Computed values

amine-functionalized monoclinic HfO2(001) bearing 3.8 bridging NH2 and 3.8 bridging OH groups per square nanometer, surface Hf atom (bonded to 6 O, and to O of the adsorbate; 1.6 Å below the adsorbate-free surface's top heavy atom) beside reacted acetylacetone (enol) (split into C5H7O2 (on Hf) and H (on N)), surface coverage 0.95 nm⁻² by r²SCAN+rVV10 (remark: the surface is metastable, as it has a lower form; other products may be lower) -> minimum bond distance r_min(Hf–O) 2.00 Å, longest Hf–O bond length 2.22 Å, d(Hf–O_ads) 2.32 Å